At the r2SCAN+rVV10 level, a Hf-for-In substitution (HfIn) in cadmium indate (I4_1/amd, No. 141) (1 in 8) shows a theoretical largest energy gap near the Fermi level of 1.548 eV and a theoretical occupied-unoccupied gap of 0.000 eV. At the SG4 level, the (10-10) surface of AgGa3Al (P6_3mc, No. 186) (10.2 Å film) shows a vacuum work function of 4.1 eV. At the revM11 level, a Si-for-Ge substitution (SiGe) (site 1 of 3) in orthorhombic barium digermanide (1 in 32) shows a theoretical largest energy gap near the Fermi level of 5.072 eV and a theoretical occupied-unoccupied gap of 5.072 eV. In the lab, undoped BaGe2 (orthorhombic, Pnma) shows a band gap of 1.0 eV. According to DFT-PBEsol, V6AlN (R-3, No. 148) has a density of states within about 0.4 eV of the Fermi energy of 0.998 states/eV per atom. At the hybrid DFT (HSE06) level, AuAgCu2 (Pmmm, No. 47) shows a density of states within about 0.4 eV of the Fermi energy of 0.222 states/eV per atom. At the DFT-PBEsol level, the (010) surface of HfCo6Ga5 (Cmmm, No. 65) (18.3 Å film) shows a magnetic moment per atom of 0.0 μ_B/atom. According to DFT-PBEsol, Cu2HfSSe2 (C2/m, No. 12) has an electron band mass of 0.98 m_e. At the optB88-vdW level, a Hg-for-Zn substitution (HgZn) in stannite copper zinc germanium selenide (I-42m, No. 121) (1 in 4) shows a theoretical occupied-unoccupied gap of 0.000 eV.